{"compound": "tetragonal intermetallic BaPd2Au4", "space_group": "I4/mmm, No. 139", "system": "neutral antisite Au on the Ba sublattice, vs. pure elements, 28 atoms/cell", "method": "OFR2", "remark": "doubtful: it includes the strain energy of another functional's geometry", "defect formation energy [eV]": 3.7}
{"compound": "cubic barium zirconium tin oxide (Ba2ZrSnO6)", "space_group": "Fm-3m, No. 225", "system": "neutral Li at an interstitial site, vs. pure elements, 40 atoms/cell", "method": "rev-vdW-DF2", "remark": "doubtful: it includes the strain energy of another functional's geometry", "defect formation energy [eV]": 2.7}
{"compound": "orthorhombic potassium silver fluoride (K3Ag2F7)", "space_group": "Ccce, No. 68", "system": "neutral K vacancy (9-fold site), vs. pure elements, 24 atoms/cell", "method": "DFT (r2SCAN)", "defect formation energy [eV]": 4.9}
{"compound": "triclinic strontium hafnium vanadium oxide (SrHfV2O8)", "space_group": "P-1, No. 2", "system": "neutral vanadium vacancy, vs. pure elements, 36 atoms/cell", "method": "hybrid DFT (HSE06)", "defect formation energy [eV]": 12.3}
{"compound": "orthorhombic GaIn5P4Sb2", "space_group": "C222, No. 21", "system": "neutral antisite Sb on the P sublattice, vs. pure elements, 24 atoms/cell", "method": "MS1", "remark": "doubtful: it includes the strain energy of another functional's geometry", "defect formation energy [eV]": 0.5}
{"compound": "InAlPAs", "space_group": "R3m", "system": "neutral Al-on-As antisite (next to 3 Al and 1 In), 32-atom cell, from the pure elements", "method": "DFT-LDA", "remark": "doubtful: it includes the strain energy of another functional's geometry", "defect formation energy [eV]": 2.9}
{"compound": "Ba2ZnO2Cl2", "space_group": "C2/m", "system": "neutral Zn vacancy, 28-atom cell, from the pure elements", "method": "hybrid DFT (HSE06)", "defect formation energy [eV]": 5.1}
{"compound": "monoclinic lanthanum gold germanide (La2AuGe)", "space_group": "P2_1/m, No. 11", "system": "neutral antisite Au on the Ge sublattice, vs. pure elements, 32 atoms/cell", "method": "DFT (PBEsol)", "defect formation energy [eV]": 0.2}